Calculated properties

Ir4Si5 (space group P2_1/m, monoclinic), Sn substituting for Ir (Sn_Ir) (next to 3 Ir and 7 Si), 1 in every 16 substituted
functional: r²SCAN
near-Fermi-level density of states (DOS, window half-width ≈ 0.4 eV): 0.179 states/eV per atom

Sc2Ni3Ge2 (space group Cm, monoclinic)
functional: PBEsol
near-Fermi-level density of states (DOS, window half-width ≈ 0.4 eV): 0.643 states/eV per atom

FeSi-type PtAl
functional: r²SCAN
near-Fermi-level density of states (DOS, window half-width ≈ 0.4 eV): 0.221 states/eV per atom

β1-Cu$_3$Al (space group #225), substitutional bismuth impurity at the aluminum site, with 25% bismuth
functional: HSE12
remark: doubtful
near-Fermi-level density of states (DOS, window half-width ≈ 0.4 eV): 0.244 states/eV per atom